Computed values

Calculations on the Si_Al-Si_Al complex in theta-alumina (charge -1, spin 1/2, on the Al site with 4 O at a mean 1.77 Å and the Al site with 6 O at a mean 1.93 Å, about Cs symmetry, nucleus: O with 4 Al at 1.82 to 2.00 Å, 3.71 Å from the atom with the most spin, mean of 2 alike) with HSE06 (remark: this charge is never the stable one) yield a p-orbital spin population in the atom's PAW sphere of 0.014 electrons.
With r2SCAN+rVV10//rev-vdW-DF2, we obtain for atomic O adsorbed on Rh(111) precovered with 9.9 O per nm² (1.01 nm² cell) (remark: the same calculation in rev-vdW-DF2 missed its lab check on clean surfaces; the layer rearranges into a higher form than its reference, and a lower one may exist; the search may have missed a lower arrangement of the layer; the slab's lower magnetic state isn't used) a formation energy referenced to gas-phase H2O and H2 of 1.27 eV and a coverage-induced change in adsorption energy from the clean surface (positive if weaker) of 1.10 eV.
With harmonic transition-state theory on r2SCAN+rVV10//rev-vdW-DF2, we obtain for the reaction Al(N(CH3)2)3* → Al(N(CH3)2)2* + N(CH3)2* on Al/Ni-terminated NiAl(110) precovered with 3.0 (Cp) per nm² (1.64 nm² cell) (remark: the same calculation in rev-vdW-DF2 missed its lab check on clean surfaces' barriers; the layer rearranges into a higher form than its reference, and a lower one may exist; may be too fast, as any rise to the separated fragments isn't counted) a log₁₀ of the forward rate constant kf (s⁻¹) at 200 °C of -6.7, a log₁₀ of the forward rate constant kf (s⁻¹) at 300 °C of -3.9, a log₁₀ of the forward rate constant kf (s⁻¹) at 400 °C of -1.8 and a log10(sr) at 300 °C, with sr the reactive sticking coefficient without blocking by the layer of -13.7.
Calculations on the dissociation of adsorbed CH3CH2I into adsorbed CH3CHI and H on CH2CHCH2-precovered Mo(110) (2.7 CH2CHCH2 per nm²) (1.12 nm² cell) with optB88-vdW//rev-vdW-DF2 (remark: the same calculation in rev-vdW-DF2 missed its lab check on clean surfaces' barriers; the barrier may be too high, as the path starts above the reactants' lowest state; a reactant or product has no intact minimum; further bonds break past the saddle) yield an activation energy from the adsorbed reactant of 0.93 eV.